Simulation summary

Compound & System & Method & Remark & Oxygen-17 quadrupolar coupling C_Q [MHz] \\
\hline
amorphous InGaZnO4 (cooled at 3 K/ps) & O atom (bonded to 1 In and 2 Ga; 3.58 Å from the defect) at an O vacancy (charge 0; the missing O was bonded to 1 In and 2 Ga; nearest metals Ga at 1.7 Å, In at 1.9 Å, Ga at 2.4 Å, In at 3.3 Å and Ga at 3.4 Å) & LAK on r2SCAN geometries & such values missed their lab check; a learned potential made the glass & 4.08 \\